Within r2SCAN ΔSCF, an O atom (neighbours Ga at 1.92 Å (which has 4 O), In at 2.11 Å (5 O), In at 2.17 Å (5 O), In at 2.27 Å (6 O)) in amorphous indium gallium zinc oxide with an atomic ratio of In:Ga:Zn = 2:1:1 (melt-quench model no. 5, without defects) (remark: not checked against measurements; a learned potential made the glass) is found to have an O 1s core-level binding energy shift relative to the O average in the defect-free film of 0.54 eV. The band of the symmetric C-H stretch of CH3 bonded to C (one mode per cell) at the reacting site after the step O-H* + Si(nPr)(OMe)3 → O-Si(nPr)(OMe)2* + MeOH on α-cristobalite SiO2(101) with 4.9 single silanols per nm² (1.6 nm² cell) was studied in PBEsol (remark: the product may have lower forms), where its bond length averaged over the stretching bonds equals 1.105 Å. Within r2SCAN ΔSCF on r2SCAN+rVV10 geometries, a C atom (bonded to 3 H and Si; one of 3 alike) of intact adsorbed SiMe3(NMe2) on clean Mo(110) (θ = 0.89 nm⁻²) (remark: not checked against measurements; at best metastable, as a reacted form is lower) is found to have a C 1s core-level shift vs. C bound to 3 H and Si in gas-phase DMATMS after adding the work function of the adsorbate-free surface of -0.65 eV, an initial-state shift ΔE<sub>init</sub>(C 1s) relative to C bonded to 3 H and Si in a free SiMe3(NMe2) molecule, corrected by adding the work function of the slab without adsorbate of 1.71 eV and a relaxation contribution to the C 1s XPS chemical shift (referenced to C with 3 H and one Si as bonded neighbors in TMSDMA vapor, work function of the surface before adsorption added) of -2.36 eV. Within HSE06, the vacancy-H pair (V<sub>Si</sub>–H<sub>i</sub>) in 4H-carborundum (polytype: 4H, defect charge: 0, total spin: 3/2, Si site: hexagonal, approx. defect point group: C3v) (remark: such values missed their lab check; a state with opposed spins is lower; not HSE06's ground state; not corrected for spin contamination) is found to have a spin-spin dipolar zero-field splitting parameter D of 1396 MHz and a magnitude of the zero-field splitting parameter E (spin-spin contribution only) of 0.00 MHz. Within HSE06, wurtzite AlN with Ca on 4.17% of the cation sites and V on 2.08% of the cation sites (stress-free, one quasi-random Al45Ca2VN48 cell) (remark: the same calculation in r2SCAN+rVV10 missed its lab check) is found to have an ε<sub>∞</sub> perpendicular to c of 4.31 and a high-frequency dielectric constant parallel to the c axis of 4.51. B-substituted wurtzite AlN (8.33% cation-site substitution) ((0001) layer, -1% biaxial strain, one quasi-random Al<sub>44</sub>B<sub>4</sub>N<sub>48</sub> structure, lowest polarization-inversion path found with no constraint on the path, 48 formula units) was studied in r2SCAN+rVV10 (remark: not checked against measurements), where its ferroelectric switching barrier equals 89.3 meV per formula unit. Within DD-PBE0 on HSE06 geometries, Ga incorporated on the Sn sublattice (Ga<sub>Sn</sub>) in rutile tin(IV) oxide (No. 136) (charge 0, spin 1/2, about C2v symmetry, nucleus: Sn with 6 O at 2.05 to 2.09 Å, 4.75 Å from the atom with the most spin) (remark: the isotropic part lacks core polarization) is found to have an a<sub>iso</sub>(¹¹⁹Sn) of 11.5 MHz and an anisotropic ¹¹⁹Sn hyperfine coupling constant b (A∥ = a + 2b) of 0.45 MHz. The reaction Si-H* + BCl3 → Si-Cl* + BHCl2 on Si(100)-(2×1):H with one H per dimer atom (1.18 nm² slab cell, gas phase at 10 Pa) was studied in transition-state theory on ωB97M-V//r2SCAN+rVV10 (remark: r2SCAN+rVV10 missed its lab check on sticking probabilities), where its Arrhenius E<sub>a</sub> of the reaction from the adsorbed state at 250 °C equals 0.70 eV, its decadic logarithm of the rate coefficient in s⁻¹ for reaction out of the adsorbed state at 250 °C equals 4.9, its decadic logarithm of the reverse reaction rate constant, k in s⁻¹, at 250 °C equals 4.5 and its log10 of the reaction probability at 250 °C equals -8.4. Within rev-vdW-DF2 with spin-orbit coupling, a 4-layer stack of MoSe2 in AbA CaC AcA CaC stacking (sites lettered from the bottom, anions in capitals) (remark: not checked against measurements) is found to have a VBM at Γ relative to the vacuum level above of -5.224 eV, a layer 1 character of the valence-band maximum (bottom layer = 1) of 16 %, a layer 2 character of the valence-band maximum (bottom layer = 1) of 45 %, a layer 3 character of the valence-band maximum (bottom layer = 1) of 33 %, a layer 4 character of the valence-band maximum (bottom layer = 1) of 7 % and a CBM energy at 0.56 of the distance from Γ to K, referenced to the top-surface vacuum level of -4.304 eV. An O atom (bonded to 2 In and 1 Ga at 1.82 to 2.13 Å) in amorphous indium gallium zinc oxide with an atomic ratio of In:Ga:Zn = 3:1:1 (melt-quench model no. 3, without defects) was studied in r2SCAN (remark: such values missed their lab check; a learned potential made the glass), where its ¹⁷O C_Q equals 4.20 MHz and its electric-field-gradient (EFG) asymmetry η equals 0.51. a molecule of O<sub>2</sub> occupying an interstice in an amorphous oxide of Ga and Zn in the atomic ratio 1:1 (located by a void, where at net charge 0 it sits as triplet molecular O<sub>2</sub>, one O free of metal bonds and the other forming a 2.39 Å Zn–O bond, electron chemical potential at the CBM, gaseous O<sub>2</sub> as reference state) was studied in HISS (remark: a learned potential made the glass; not checked against measurements, and a related check on crystals missed; without dispersion; one site in one model), where its formation energy of the defect in the 0 charge state equals 1.48 eV, its formation energy of the defect in the -1 charge state equals 0.12 eV and its formation energy of the defect in the -2 charge state equals -1.49 eV. Within ωB97M-V//ωB97X-D3(BJ), gaseous Cr(CO)4 (name: tetracarbonylchromium) is found to have a ΔE<sub>el</sub> (quintet − singlet) of 0.32 eV.